DFT results

[DFT (r2SCAN)] ordered TiGa₀.₂Al₀.₈ (#123): L* (CIELAB colour) = 75, CIELAB a* (+ red, − green) = 0.00, yellowness (b*) = 0.00, CIELAB chroma C* = 0.00
[DFT (r2SCAN)] SrNi₂Sn₂ (#12): energy width ΔE of the hyperbolic window = 0.00 eV, interband ε2 averaged over 800–2500 nm = 26
[hybrid DFT (HSE06)] K₂TlS₂ (#36): calculated band gap including spin-orbit coupling = 0.00 eV
[DFT (r2SCAN)] Ca2MnGa3 (Cmcm): shortest Ga–Ga distance = 2.66 Å, minimum Mn–Ga interatomic distance = 2.68 Å, minimum Ca–Ga interatomic distance = 3.12 Å
[r2SCAN+U] NiGa(BO₃)₂ (#2): θCW = -10 K
[r2SCAN+U+rVV10] manganese hydrazinium sulfate (#2): absolute value of the nuclear quadrupole coupling constant of sulfur = 0.882 MHz, S NQR frequency ν_NQR (highest line) = 0.478 MHz
[DFT (r2SCAN)] SrCaHf₂O₆ (#26): 11 component of the elastic stiffness tensor in Voigt notation = 309 GPa, 12 component of the elastic stiffness tensor in Voigt notation = 94.7 GPa, 13 component of the elastic stiffness tensor in Voigt notation = 93.1 GPa, 22 component of the elastic stiffness tensor in Voigt notation = 281 GPa, 23 component of the elastic stiffness tensor in Voigt notation = 120 GPa, 33 component of the elastic stiffness tensor in Voigt notation = 298 GPa
[r2SCAN+rVV10] C₁₂H₁₂ClCuN₅O₆ (#2): electron occupation of the 2p subshell per nitrogen atom = 3.5, barycentre of the filled part of the N 2p band referenced to the valence band edge Ev = -4.77 eV, electron occupation of the 1s subshell per hydrogen atom = 0.6, barycentre of the filled part of the H 1s band referenced to the valence band edge Ev = -6.26 eV, electron occupation of the 3p subshell per chlorine atom = 1.4, barycentre of the filled part of the Cl 3p band referenced to the valence band edge Ev = -8.24 eV
[r2SCAN+rVV10] Rb2GeCl4F2 (C2/m): EFG tensor eigenvalue Vzz for Rb = 1.80 ×10²¹ V/m², ηQ(Rb) = 0.42, absolute value of the nuclear quadrupole coupling constant of rubidium = 5.82 MHz, Rb NQR frequency ν_NQR (highest line) = 3.00 MHz, EFG tensor eigenvalue Vzz for Ge = -4.87 ×10²¹ V/m², ηQ(Ge) = 0.03
[r2SCAN+rVV10] Na₂(NH₃)₃BC₃N₃ (#36): conduction-band density-of-states effective mass = 2.2 mₑ, electron effective density of states (Nc) at room temperature = 8e+19 cm^-3, energy separation between the two lowest conduction bands = 0.00 eV, mh* = 3.2 mₑ, hole density-of-states effective mass = 4.3 mₑ, Nv at room temperature = 2.2e+20 cm^-3
[DFT (r2SCAN)] Sc₆Ga₂CO (#123): bulk resistivity times mean free path along the axis where the product is largest = 22.6 ×10⁻¹⁶ Ω m²
[DFT (r2SCAN)] Sr2CuZn4Ga3 (P-4m2): Sr 4d projected DOS at the Fermi level (states/eV per Sr atom) = 0.61, Cu 3d projected DOS at the Fermi level (states/eV per Cu atom) = 0.094, Zn 3d projected DOS at the Fermi level (states/eV per Zn atom) = 0.013, Ga 4s projected DOS at the Fermi level (states/eV per Ga atom) = 0.035, Ga 4p projected DOS at the Fermi level (states/eV per Ga atom) = 0.54
[DFT (r2SCAN)] NiAuZn (#8): ε1 at 633 nm = -3.9, imaginary part of the dielectric constant at a wavelength of 633 nm = 19
[r2SCAN+U+rVV10] Mn₂BrCl₄ (#43): EFG tensor eigenvalue Vzz for Mn = -2.49 ×10²¹ V/m², ηQ(Mn) = 0.48, absolute value of the nuclear quadrupole coupling constant of manganese = 19.8 MHz, Mn NQR frequency ν_NQR (highest line) = 5.72 MHz, EFG tensor eigenvalue Vzz for Br = -29.5 ×10²¹ V/m², ηQ(Br) = 0.53
[DFT (r2SCAN)] Rb₂Tl₃NpO₆ (#12): average Bader volume per Rb atom = 25.2 Å^3, average Bader volume per Tl atom = 30.6 Å^3, average Bader volume per Np atom = 13.4 Å^3, average Bader volume per O atom = 15.2 Å^3
[DFT (r2SCAN)] Co₂Ni (#141): magnetization = 1.59 T, spin polarisation at the Fermi level = -65 %
[r2SCAN+rVV10 shifted to the HSE06 gap] C₁₈H₃₆I₂₀N₄ (#2): calculated optical absorption onset relative to Eg = 0.09 eV, direct absorption onset at α = 10 μm⁻¹ = 1.99 eV, direct contribution to the absorption coefficient at 589 nm = 12 per μm, ideal solar cell efficiency for a 0.5 μm thick absorber with direct absorption only = 27.2 %
[hybrid DFT (HSE06)] Ca₆Sn₂Ge (#189): calculated band-gap energy = 0.19 eV
[r2SCAN+rVV10 shifted to the HSE06 gap] Tl₂TaBr₂Cl₄ (#12): refractive index in the long-wavelength limit = 2.13, electronic part of the relative permittivity (εel) = 4.53, real refractive index (589 nm) = 2.10, Δn (long-wavelength limit) = 0.018, refractive-index anisotropy at 589 nm = 0.083, direct absorption onset at α = 1 μm⁻¹ = 1.46 eV
[r2SCAN shifted to the HSE06 gap] Sr2Fe2OS2F2 (I4/mmm): refractive index in the long-wavelength limit = 2.07, electronic part of the relative permittivity (εel) = 4.30, real refractive index (589 nm) = 2.15, Δn (long-wavelength limit) = 0.185, refractive-index anisotropy at 589 nm = 0.235, Abbe number = 18
[DFT (r2SCAN)] AgPd₂F₆ (#136): EFG tensor eigenvalue Vzz for Ag = 1.20 ×10²¹ V/m², ηQ(Ag) = 0.27
[r2SCAN+rVV10] KPbYBr₆ (#163): mean atoms-in-molecules (AIM) charge on K = 0.86 e, mean atoms-in-molecules (AIM) charge on Pb = 1.22 e, mean atoms-in-molecules (AIM) charge on Y = 2.10 e, mean atoms-in-molecules (AIM) charge on Br = -0.70 e
[DFT (r2SCAN)] Rb₂Zr(PO₄)₂ (#147): minimum P–O interatomic distance = 1.51 Å, minimum Zr–O interatomic distance = 2.08 Å, minimum Rb–O interatomic distance = 2.79 Å
[DFT (r2SCAN)] Ba₂HIO₆ (#8): EFG tensor eigenvalue Vzz for Ba = 6.89 ×10²¹ V/m², ηQ(Ba) = 0.27, absolute value of the nuclear quadrupole coupling constant of barium = 39.3 MHz, Ba NQR frequency ν_NQR (highest line) = 19.9 MHz, EFG tensor eigenvalue Vzz for H = 3.94 ×10²¹ V/m², ηQ(H) = 0.03